| formula | space group | system | method | remark | result |
|---|---|---|---|---|---|
| HfCrP | - | (001) film, roughly 8 Å in thickness, outermost Hf sites occupied by Nb | LDA | - | net magnetic moment μ 0.00 μ_B/atom |
| orthorhombic SrCuCo2F8 | Cmmm, no. 65 | - | HSE | - | maximum site-projected spin moment 2.732 μ_B |
| KSeO4 | P-1 | - | mBJ | doubtful | effective mass of electrons 4.20 m₀ |
| hexagonal Mg4IrPtAl2 | P-6m2, no. 187 | Mn_Mg (next to 3 Al, 3 Ir, 4 Mg and 1 Pt), 1/16 substitution | HSE | - | density of states N(E) averaged over approximately E_F ± 0.4 eV 0.384 states/eV per atom; near-E_F spin polarization 2.91 %; net spin magnetisation per cell 3.917 μ_B; maximum site-projected spin moment 4.440 μ_B |
| triclinic MgGa2Se2Te2 | P1, no. 1 | - | HSE | - | calculated band-gap energy 2.41 eV |
| MgYAl | P31m | Sn substituting for Al (next to 3 Mg and 6 Y), 1 in 9 | HSE | doubtful: it includes the strain energy of another functional's geometry | energy of substitution -0.86 eV |
| monoclinic MgCd2Te3 | Cm, no. 8 | - | TM | - | calculated largest energy gap near the Fermi level 1.446 eV; calculated E_LUMO − E_HOMO 1.446 eV |
| tetragonal Zn4SSePoTe | I-4, no. 82 | - | HSE | - | hole effective mass m_h* harmonically averaged over directions 0.234 m₀ |
| tetragonal PtAgCuAl9 | P4mm, no. 99 | Pt_Cu^{×}, supercell size: 48 atoms | r²SCAN+SOC | - | density of states N(E) averaged over approximately E_F ± 0.4 eV 0.279 states/eV per atom |
| trigonal Ca2NiC2 | P-3m1, no. 164 | - | MVS | - | density of states N(E) averaged over approximately E_F ± 0.2 eV 0.480 states/eV per atom |
| monoclinic Mg2Pd3Zn4 | C2/m, no. 12 | (001)-oriented surface, 15.0 Å thick film | GGA-PBEsol | - | vacuum work function 4.58 eV |
| alpha′-Ga2S3 | Cc, no. 9 | - | r²SCAN | - | optical transition energy (median) 6.497 eV |
| monoclinic SrWO4 | C2/c, no. 15 | - | HSE | - | unit cell dimension a 5.447 Å; unit cell dimension c 11.99 Å |
| tetragonal Pd10AgAu | P4/mmm, no. 123 | - | EAM (force field) | - | ΔE_mix vs. P4/mmm Pd5Au and P4/mmm Pd5Ag 0.995 meV atom⁻¹ |
| monoclinic Zr2Pt2Ga | C2/c, no. 15 | (100)-oriented surface, 4.4 Å thick film | GGA-PBEsol | - | vacuum work function 3.79 eV |
| tetragonal TaRuCo2 | I4/mmm, no. 139 | (100)-oriented surface, 5.5 Å thick film | r²SCAN | - | surface energy per unit area 3.24 J m-2 |